Within r2SCAN, a (10-10)-oriented BiIrTe6 surface in R-3 is found to have a surface energy of 0.24 J/m².

Within r2SCAN, the (20-1) surface of Hf2Zr2Os2PdPtSb4 in C2 (remark: may be polar) is found to have a surface energy of 1.70 J/m².

a (01-12)-oriented AlGe8As surface in R3m was studied in r2SCAN+rVV10 (remark: may be polar), where its surface energy equals 1.27 J/m².

Within r2SCAN+rVV10, the (11-20) surface of r-BN in R3m is found to have a surface energy of 4.13 J/m².

Within r2SCAN+rVV10, the (111) surface of TiSeS in F-43m is found to have a surface energy of 0.76 J/m².

The (11-20) surface of Sr3Ca3Pb2O8 in R3m was studied in r2SCAN, where its surface energy equals 0.57 J/m².

a (10-13)-oriented ScHfB4 surface in P6/mmm was studied in r2SCAN, where its surface energy equals 3.12 J/m².

Within r2SCAN+rVV10, a (110)-oriented CaHgSi surface in F-43m is found to have a surface energy of 0.75 J/m².